Computed values

Calculations on a Pt dopant on an Au site in A15 Nb3Au (substitution level 1/8) with GGA-PBEsol yield a near-Fermi-level density of states (DOS, window half-width ≈ 0.4 eV) of 1.137 states/eV per atom.
Calculations on Mg3ZnCd2Te6 [P31m] with GGA-PBEsol yield a reciprocal of the direction-averaged inverse hole effective mass of 0.281 m_0, a Voigt–Reuss–Hill shear modulus of 13.31 GPa, an isotropic Young's modulus in the Voigt–Reuss–Hill (VRH) scheme of 35.91 GPa, a highest phonon frequency at q = 0 for the cell used in the calculation of 252.6 cm^-1, an enthalpy of mixing ΔH_mix from the P3m1 end members MgZnTe2 and MgCdTe2 of -3.396 meV/atom and a Poisson's ratio (Hill) of 0.349.
With GGA-PBEsol, we obtain for a (100) film of VO2 (about 9 Å thick, with sulfur in place of the outermost oxygen) a WF of 5.79 eV.
With GGA-PBE, we obtain for PtCuAl4 [I422] an a of 6.124 angstrom, a c-axis length of 5.011 angstrom, a theoretical density of 6.478 g/cm^3, an average nearest-neighbor distance ⟨dNN⟩ of 2.588 angstrom and a mean interatomic distance between platinum and its 10 nearest neighbouring atoms of 2.605 angstrom.
Calculations on the (010) facet of HfTiSiGe [Pm] (12.9 Å thick film) with GGA-PBEsol yield a near-Fermi-level density of states (DOS, window half-width ≈ 0.2 eV) of 0.443 states/eV per atom.
With GGA-PBE, we obtain for the (010) facet of GaAl2AsSb2 [Imm2] (6.4 Å thick film) a calculated Eg of 0.18 eV.
Calculations on a Ga dopant on a Zn site in HgZnSeTe [R3m] (substitution level 1/7) with GGA-PBE yield an a of 4.412 angstrom, a c-axis length of 21.68 angstrom, an average distance from the dopant site to its 4 nearest neighbors of 2.748 angstrom and a relative change in mean atomic volume of 1.347 %.
With GGA-PBE, we obtain for the (001) facet of rock-salt HfN [Fm-3m] (4.5 Å thick film) a surface energy of 1.50 J/m².
Calculations on the (10-10) facet of BaSr2O3 [P-3m1] (6.4 Å thick film) with HSE06@PBE yield an EA of 1.11 eV.
Calculations on KBiPb [Imma] with LAK (remark: doubtful: it includes the strain energy of another functional's geometry) yield a formation energy of -0.30 eV per atom.
Calculations on TiNi [P4/mmm] with GGA-PBE (remark: doubtful: the cell and its end members may not have kept one structure) yield an alloy formation energy referenced to the Fm-3m phases of titanium and nickel of -386.1 meV/atom.
With LDA, we obtain for a neutral Se-site vacancy (site 1 of 4) in WMo3Se8 [Pmm2] (24-site supercell, all Δμ = 0 relative to the elemental phases) (remark: doubtful: it includes the strain energy of another functional's geometry) an energy of formation of 3.23 eV.
With PBE+D3(BJ), we obtain for BiSbTe3 [P21/m] a mean interlayer d-spacing of 10.04 angstrom.
With rev-vdW-DF2, we obtain for C [R-3m] an a of 2.466 angstrom and a c-axis length of 20.35 angstrom.
Calculations on a Bi dopant on a Se site (site 1 of 4) in SnPtS2Se2 [P3m1] (substitution level 1/12) with GGA-PBE (remark: doubtful: it includes the strain energy of another functional's geometry) yield a substitution energy E_sub of 1.00 eV.
Calculations on a neutral Cl-site vacancy (next to 1 Cd and 2 Zn) in Zn3CdCl8 [R-3m] (periodic cell with 24 atoms) with r²SCAN+D3(BJ) yield a calculated largest gap near EF of 1.936 eV and a calculated highest occupied to lowest unoccupied eigenvalue gap of 0.381 eV.
With r²SCAN, we obtain for a neutral Sb vacancy in CoSb3 [Im-3] (32-atom cell, Co-rich) an energy of formation of 2.69 eV.
With SCAN, we obtain for Ag5PS4 [Cmc21] (remark: doubtful: it includes the strain energy of another functional's geometry) a formation energy of -0.14 eV per atom.
With rev-vdW-DF2, we obtain for MoNbSe4 [P-6m2] a near-Fermi-level density of states (DOS, window half-width ≈ 0.4 eV) of 0.401 states/eV per atom.
Calculations on HfTiSi4 [F222] with rev-vdW-DF2 yield a near-Fermi-level density of states (DOS, window half-width ≈ 0.2 eV) of 0.346 states/eV per atom.
Calculations on a sheet of 1T-TiSe2 (2L) with LDA yield a WF of 5.65 eV.
With LDA, we obtain for Ba3TiO5 [I4/mcm] (remark: doubtful: it includes the strain energy of another functional's geometry) a formation energy of -3.16 eV per atom.
Calculations on a neutral Si-site vacancy in SnSiGe2 [P-4m2] (32-site supercell, all Δμ = 0 relative to the elemental phases) with GGA-PBEsol yield an energy of formation of 2.11 eV.
Calculations on Cd4Hg2Se5S [P3m1] with Stillinger-Weber (force field) yield a cell volume per atom of 27.3 Å³/atom.
With PBE+D3(BJ), we obtain for a sheet of Sn2GeSe6 [C2/m] (2L) (remark: doubtful: the gap is so narrow that the bands may be inverted) a CBM effective mass of 0.30 m_0.
With r²SCAN, we obtain for a Sb dopant on a Si site (site 1 of 2) in Pt6TiSi2 [P3] (substitution level 1/6) a near-Fermi-level density of states (DOS, window half-width ≈ 0.4 eV) of 0.276 states/eV per atom.
Calculations on a Ta dopant on a Mo site in CaMoO4 [I41/a] (with 25% tantalum) with r²SCAN yield a total spin magnetic moment of the cell of 1 Bohr magnetons and a largest local magnetic moment (spin contribution) of 0.131 Bohr magnetons.
With r²SCAN, we obtain for the (11-20) facet of nickeline (NiAs) (3.6 Å thick film) a near-Fermi-level density of states (DOS, window half-width ≈ 0.4 eV) of 0.505 states/eV per atom.
With GGA-PBE, we obtain for LuScTaNbO8 [P2] (remark: doubtful) a CBM effective mass of 2.99 m_0.
With PBE+D3(BJ), we obtain for a neutral Ga-site vacancy (site 1 of 4) in Ga4Se3S [Imm2] (periodic cell with 32 atoms) (remark: doubtful: the moment doesn't fit the electron count, so bands are partly filled on this k-mesh) a total spin magnetic moment of the cell of 0.611 Bohr magnetons and a largest local magnetic moment (spin contribution) of 0.095 Bohr magnetons.
Calculations on Hf2GeSiO8 [I-4] with GGA-PBE yield a cell volume per atom of 10.3 Å³/atom.
With LDA, we obtain for a (110) film of Cu (about 9 Å thick, with palladium in place of the outermost copper) (remark: doubtful) a near-Fermi-level density of states (DOS, window half-width ≈ 0.2 eV) of 0.504 states/eV per atom.